First-principles data

Formula & Case & Theory & Remark & Electronic reaction energy [eV] & Reaction free energy with each gas at 1 bar (200 °C) [eV] & Reaction free energy with each gas at 1 bar (300 °C) [eV] & Reaction free energy with each gas at 1 bar (400 °C) [eV] \\
\hline
reaction 2 NiAl(s) + Al(C2H5)3(g) → Ni2Al3(s) + 9/4 C(s) + 15/4 CH4(g) & - & optB88-vdW//rev-vdW-DF2 & this method missed its lab check, putting depositions too far uphill & -2.64 & -4.08 & -4.34 & -4.60 \\
reaction 3 Ir(acac)3(g) + 5/3 Si3H8(g) → Ir3Si5(s) + 9/2 CH3CHCH2(g) + 9 CH2CO(g) + 9/2 C2H4(g) + 9/2 CO2(g) + 20/3 H2(g) & acac: acetylacetonate & optB88-vdW//rev-vdW-DF2 & this method missed its lab check, putting depositions too far uphill & 9.93 & -10.07 & -13.79 & -17.48 \\
reaction Rh(acac)(cod)(g) + 11/2 N2H4(g) → Rh(s) + 11 HCN(g) + 2 CO(g) + 15 H2(g) & acac: acetylacetonate, cod: 1,5-cyclooctadiene & optB88-vdW//rev-vdW-DF2 & this method missed its lab check, putting depositions too far uphill & 15.64 & -3.14 & -6.19 & -9.28 \\
reaction Ir(C2H4)2Cp(g) + 18 H2O(g) → Ir(s) + 9 CO2(g) + 49/2 H2(g) & - & r²SCAN+rVV10//rev-vdW-DF2 & this method missed its lab check, putting depositions too far uphill & 8.98 & -2.57 & -4.08 & -5.67 \\
reaction 2 Ni(CH2CHCH2)2(g) + 3 Al(CH3)3(g) → Ni2Al3(s) + 21/2 C2H2(g) + 13 H2(g) & - & optB88-vdW//rev-vdW-DF2 & this method missed its lab check, putting depositions too far uphill & 23.28 & 9.38 & 7.09 & 4.75 \\
the reaction RuCl2(CO)3(g) + 3 [Al(CH3)2Cl]2(g) → RuAl2(s) + 4 Al(CH3)Cl2(g) + 3 CO(g) + 8 CH3(g) & - & RPBE//rev-vdW-DF2 & this method missed its lab check, putting depositions too far uphill & 14.59 & 5.84 & 4.24 & 2.67 \\
reaction Ru(CH3)Cp(CO)2(g) + (CH3)3CNH2(g) → Ru(s) + 9/2 C2H4(g) + HCN(g) + 2 CO(g) & - & RPBE//rev-vdW-DF2 & this method missed its lab check, putting depositions too far uphill & 4.99 & 0.38 & -0.48 & -1.32 \\
the reaction MoCl5(g) + 13/2 SiH2I2(g) → MoSi2(s) + 5/4 SiCl4(g) + 13/4 SiI4(g) + 13/2 H2(g) & - & RPBE//rev-vdW-DF2 & this method missed its lab check, putting depositions too far uphill & -3.92 & -5.05 & -5.24 & -5.45 \\
the reaction 3 MoH2Cp2(g) + 1/2 Si2H6(g) → Mo3Si(s) + 6 CpH(g) + 3/2 H2(g) & - & rev-vdW-DF2 & this method missed its lab check, putting depositions too far uphill & -0.87 & -3.74 & -4.37 & -4.99 \\
reaction Ru(acac)2(CO)2(g) + 1/3 Si3H8(g) → RuSi(s) + 2 CH3CHO(g) + 2 C2H4(g) + 4 CO(g) + 1/3 H2(g) & acac: acetylacetonate & r²SCAN+rVV10//rev-vdW-DF2 & this method missed its lab check, putting depositions too far uphill & 5.49 & -0.18 & -1.26 & -2.32 \\
reaction SiHCl3(g) → 1/4 Si(s) + 3/4 SiCl4(g) + 1/2 H2(g) & - & optB88-vdW//rev-vdW-DF2 & not checked against measurements & 0.00 & -0.06 & -0.07 & -0.09 \\
reaction 15/4 [AlH(CH3)2]2(g) + TiI4(g) → Al3Ti(s) + 4 Al(CH3)2I(g) + 1/2 AlH2(CH3)(g) + 13/2 CH4(g) & - & optB88-vdW//rev-vdW-DF2 & this method missed its lab check, putting depositions too far uphill & -2.08 & -5.53 & -6.29 & -7.04 \\
net deposition reaction W(CH3)6 (g) + 8⁄3 Si3H8 (g) -> WSi2 (s) + 6 SiH3CH3 (g) + 5⁄3 H2 (g) & - & RPBE//rev-vdW-DF2 & this method missed its lab check, putting depositions too far uphill & -7.33 & -9.47 & -9.89 & -10.30 \\
overall reaction MoF5(g) + (5/3) (CH3)2NNH2(g) → Mo(s) + (5/3) CH3NCH2(g) + (5/6) N2(g) + 5 HF(g) & - & optB88-vdW//rev-vdW-DF2 & this method missed its lab check, putting depositions too far uphill & 1.77 & -1.75 & -2.41 & -3.08 \\
the reaction Rh(s) + O2(g) → RhO2(s) & - & optB88-vdW//rev-vdW-DF2 & not checked against measurements & -3.05 & -2.07 & -1.87 & -1.68 \\
reaction Ta(N(CH3)2)5(g) + Si2Cl6(g) + 1/2 H2(g) → TaSi2(s) + 5 HCN(g) + 5 CH4(g) + 6 HCl(g) & - & rev-vdW-DF2 & this method missed its lab check, putting depositions too far uphill & 10.50 & -0.30 & -2.28 & -4.24 \\